We ran r²SCAN on ordered Ga₀.₅Al₀.₅Sb (#21) and found that its a-axis lattice constant is 6.152 Å, its cell length b is 18.48 Å and its c-axis length is 6.157 Å.
We ran r2SCAN+rVV10 on Sb substituting for Mo (Sb_Mo) (site 1 of 3) in Mo₃WSSe₇ (#6) (1 in 12) and found that its net spin magnetization integrated over the cell is 0.999 μB and its largest local spin magnetic moment μ_spin is 0.267 μB.
We ran r²SCAN on MoTa₂Si₂C₅ (#156) and found that its a-axis lattice constant is 3.214 Å and its c-axis length is 13.80 Å.
We ran r²SCAN on a neutral Po monovacancy (V_Po) in Fr₂PoCl₄Br₂ (#139) (36-atom cell, from the pure elements) (remark: doubtful: the cell's symmetry or starting geometry may have kept it from a lower structure) and found that its formation energy is 7.31 eV.
When a (010) slab of BaPdCl₄ (barium palladium chloride) (#60) (12.4 Å film) is calculated with HSE06, the IP is 6.94 eV.
When S substituting for O (S_O) (site 3 of 3) in La₂CrO₆ (lanthanum chromium oxide) (#15) (1 in 24) is calculated with GGA-PBEsol, the substitution energy is 3.48 eV.
We ran PET-OMat-S+D3(BJ) (machine-learned potential) on a neutral Se monovacancy (V_Se) (site 1 of 2) in ordered InSe₀.₅S₀.₅ (#186) (48-atom cell, from the pure elements) and found that its formation energy is 2.14 eV.
When V₃GaO₈ (vanadium gallium oxide) (#8) is calculated with vdW-DF, the computed largest Eg near the Fermi energy is 1.194 eV and the computed energy gap between occupied and unoccupied states is 0.000 eV.
When MgLaCuZn (F-43m) is calculated with r²SCAN, the a-axis lattice constant is 6.962 Å.
When a (010) slab of NbW₂Mo intermetallic (#71) (4.5 Å film) is calculated with MS0, the electron work function is 4.45 eV.
We ran GGA-PBEsol on Sc substituting for V in YVO4 (I41/amd) (1 in 6) and found that its computed largest Eg near the Fermi energy is 2.775 eV and its computed energy gap between occupied and unoccupied states is 0.000 eV. Experimentally, undoped YVO4 (I41/amd) has a band gap of 3.5 eV (host of activated phosphor).
When In substituting for Ge (In_Ge) in wurtzite-stannite HgCu₂GeS₄ (1 in 4) is calculated with HSE06 (remark: doubtful: the k-mesh, or the interpolation on it, may be too coarse), the computed largest Eg near the Fermi energy is 1.185 eV. Experimentally, undoped HgCu2GeS4 (high-temperature orthorhombic, Pmn21) has a band gap of 1.6 eV.
When a (100) slab of TiWO₃ (titanium tungsten oxide) (#12) (20.8 Å film) is calculated with HSE06, the electron work function is 3.81 eV.
We ran r²SCAN on Ba6Pd2Zn (P-31m) and found that its a-axis lattice constant is 8.038 Å, its c-axis length is 7.652 Å, its density ρ is 4.274 g/cm^3, its mean NN distance is 3.210 Å and its closest atom–atom distance is 3.181 Å.
We ran r²SCAN on As substituting for Al (site 2 of 2) in D022 TaAl3 (I4/mmm) (1 in 27) and found that its a-axis lattice constant is 3.844 Å, its c-axis length is 8.483 Å, its average nearest-neighbor distance at the 12-coordinate dopant site is 2.839 Å and its ΔV/V (per-atom volumes) is 0.172 %.
When a (112̄0) slab of Au₂SnSb (gold tin antimonide) (#166) (14.2 Å film) is calculated with r²SCAN, the mean NN distance is 2.807 Å, the film thickness t from the outermost nuclear positions is 12.20 Å and the closest atom–atom distance is 2.740 Å.